CoRh5Al6 (space group Immm) | r2SCAN | electronic DOS at the Fermi energy 0.27 per eV per atom
ZrNb2Co (space group P2_1/m) | r2SCAN | electronic DOS at the Fermi energy 1.00 per eV per atom
Sc3PTe2 (space group C2/m) | r2SCAN | electronic DOS at the Fermi energy 0.58 per eV per atom
Pd7AgAu4 (space group P-1) | r2SCAN | electronic DOS at the Fermi energy 0.87 per eV per atom
U3Ni5Al19 (space group Cmcm) | r2SCAN | electronic DOS at the Fermi energy 0.34 per eV per atom
V4ZnAlN2 (space group P-6m2) | r2SCAN | electronic DOS at the Fermi energy 0.40 per eV per atom
SrRh2PdGa4 (space group R-3m) | r2SCAN | electronic DOS at the Fermi energy 0.42 per eV per atom
Sc3Ni2In3 (space group P-62m) | r2SCAN | electronic DOS at the Fermi energy 0.55 per eV per atom
InSn2Bi (space group Fm-3m) | r²SCAN+rVV10 | electronic DOS at the Fermi energy 0.71 per eV per atom
Y3PdCu2 (space group Cmmm) | r2SCAN | electronic DOS at the Fermi energy 0.64 per eV per atom
HfTaFe2 (space group P4/mmm) | r2SCAN | electronic DOS at the Fermi energy 0.59 per eV per atom
Ti4IrGa (space group C2/m) | r2SCAN | electronic DOS at the Fermi energy 0.65 per eV per atom
NbPd14In (space group P4/mmm) | r2SCAN | electronic DOS at the Fermi energy 0.86 per eV per atom
YZrPt (space group Pnma) | r2SCAN | electronic DOS at the Fermi energy 0.78 per eV per atom
Sc2Ir5B4 (space group Fmmm) | r2SCAN | electronic DOS at the Fermi energy 0.30 per eV per atom
Th2Co2Au (space group Cmmm) | r2SCAN | electronic DOS at the Fermi energy 0.88 per eV per atom